First-principles data

crystal	symmetry	case	theory	average displacement of first-nearest-neighbor atoms away from the defect site [angstrom]	maximum host-atom displacement [angstrom]
Cd6S3SeTe2	P3m1	neutral Se-on-Te antisite (site 1 of 2), 36-atom supercell	LDA	-0.134	0.138
alumina	R3m	neutral vacancy on the O sublattice (site 2 of 3), 35-atom supercell	r²SCAN	-0.102	0.653
ordered PbSn2S1.5Se1.5	Pm	neutral Pb-on-S antisite (site 3 of 3), 24-atom supercell	r²SCAN	0.057	0.565
ordered Ge0.75Si0.25	Imm2	neutral Si-on-Ge antisite (next to 2 Ge and 2 Si), 32-atom supercell	PBEsol	-0.035	0.043
BaB2S4	Cc	neutral B vacancy (3-fold site), 28-atom cell	PBEsol	-0.211	1.056
In7P2As5	R3m	neutral vacancy on the As sublattice (site 2 of 5), 42-atom supercell	r²SCAN	-0.311	0.344
ordered Ge0.5Si2.5N4	Pm	neutral vacancy on the N sublattice (site 3 of 8), 28-atom supercell	r²SCAN	-0.071	0.137
chalcopyrite silver gallium sulfide	-	neutral vacancy on the Ga sublattice, 32-atom supercell	PBE	-0.030	0.233
Ti2IrPdSi4	Pm	neutral Ti-on-Ir antisite, 32-atom cell	PBEsol	0.079	0.154
BaSrIn2O5	Cc	neutral vacancy on the In sublattice (4-fold site), 36-atom supercell	PBE	0.531	1.288
full-Heusler VFe2Al	-	neutral Fe-on-Al antisite, 32-atom supercell	PBEsol	-0.017	0.017
wurtzite magnesium telluride	P63mc	neutral vacancy on the Te sublattice, 36-atom supercell	PBE	-0.362	0.521
RuCoNiAl	F-43m	neutral Ni-on-Co antisite, 32-atom supercell	PBEsol	0.001	0.003
OsPtO4	Cmmm	neutral vacancy on the Pt sublattice, 24-atom supercell	PBE	0.142	0.172
tausonite (strontium titanate)	-	neutral vacancy on the Sr sublattice, 35-atom supercell	PBEsol	0.078	0.092
ordered Hf0.5Ti0.5C	R-3m	neutral vacancy on the Hf sublattice, 28-atom supercell	r²SCAN	0.082	0.083
Ti2MoNi	Fm-3m	neutral vacancy on the Ni sublattice, 32-atom supercell	PBEsol	-0.031	0.031
ordered In0.8Ga0.2As	Cm	neutral vacancy on the In sublattice (site 1 of 4), 30-atom supercell	r²SCAN	-0.305	0.350
SnSSe	P21/m	neutral S-on-Sn antisite, 24-atom cell	PBE+D3(BJ)	-0.100	0.181
ordered CoGe0.25Si0.75	R3	neutral Co-on-Ge antisite, 32-atom supercell	PBE	-0.029	0.098
AlVC2	P63mc	neutral vacancy on the vanadium sublattice, 32-atom supercell	PBEsol	0.228	0.455
geversite (platinum diantimonide)	-	neutral vacancy on the Sb sublattice, 24-atom supercell	r²SCAN	-0.022	0.279
quartz (silica)	P3221	neutral vacancy on the Si sublattice, 27-atom supercell	LDA	-0.161	0.587
Hg2Zn3S5	Cm	neutral Hg-on-Zn antisite (site 2 of 3), 30-atom cell	PBEsol	0.168	0.174